[optB88-vdW] Au3In2Bi2 [C2/m], (110) surface, 8.1 Å film (remark: doubtful: the cells may differ in a second way, such as a distortion that only some of them made, so their differences needn't come from the stated change): E_vac − EF = 4.23 eV
[HSE06 hybrid DFT] tetragonal CuIn2AsS2 [I-4m2]: theoretical E_gap = 0.64 eV
[HSE06 hybrid DFT] tetragonal BaPdCuSb2 (100) surface [P4/nmm], film 9.3 angstroms in thickness: average DOS within approximately ±0.2 eV of the Fermi level = 0.333 states/eV per atom
[DFT (PBEsol)] tetragonal Cu3Zn [I4/mmm], Au_Cu (site 2 of 2), substitution level 1/24: average DOS within approximately ±0.4 eV of the Fermi level = 0.278 states/eV per atom
[MACE-MPA-0 (machine-learned potential)] tetragonal SrAgZnSi2 (100) surface [I-4m2], film 4.3 angstroms in thickness: surface energy γ = 0.87 J/m2
[r2SCAN meta-GGA] VMn3Te8, Cr_Mn in a sheet, substitution level 1/9: E_vac − EF = 5.07 eV
[HSE06 hybrid DFT] KRuTeO6 [P312], neutral Ru interstitial, 27-atom cell, from the pure elements (remark: not the ground state; doubtful: it includes the strain energy of another functional's geometry): E_form = -1.55 eV
[r2SCAN meta-GGA] Hf2CSn [R3m], (11-20) surface, 9.9 Å film: E_vac − EF = 3.61 eV
[r2SCAN meta-GGA] TaWN [P3m1], neutral N interstitial, 27-atom cell: average DOS within approximately ±0.4 eV of the Fermi level = 0.562 states/eV per atom
[EAM (force field)] orthorhombic Fe2PtNi5 [Pbam]: compression modulus = 177 GPa
[MACE-MPA-0 (machine-learned potential)] BaHfAsPO8 [Cm]: heat of formation = -2.73 eV/atom
[PBE0] rhombohedral CsCeS2 [R-3m] (remark: doubtful): theoretical largest energy gap near the Fermi level = 3.089 eV
[HSE06 hybrid DFT] WNiSi, thin film exposing the (001) face, roughly 10 angstroms thick, using the ordered phase's crystallographic axes, outermost tungsten atoms replaced by cobalt: theoretical E_gap = 0.00 eV
[r2SCAN meta-GGA] rhombohedral Sr2PtPd3 [R-3m], Ni_Pt, substitution level 1/4: energy of substitution = 1.58 eV
[HSE06 hybrid DFT] 2H-AgAlO2, Ge_Ag, substitution level 1/8: theoretical ε(lowest unoccupied) − ε(highest occupied) = 0.000 eV
[r2SCAN meta-GGA] monoclinic In3Ga2AlAs6 [Pm], Pb_Al, substitution level 1/4 (remark: doubtful): energy of substitution = 1.78 eV